compound	space group	system	method	remark	result
Ba2WO3F4	Cc	As replacing O (site 3 of 3), 1/12 substitution	PBEsol	-	net spin moment of the cell 1 μB; largest spin moment on one atom 0.391 μB
NaAcTe2	R-3m	neutral Li in an interstitial position, 28-atom supercell	HSE06	doubtful	net spin moment of the cell 1 μB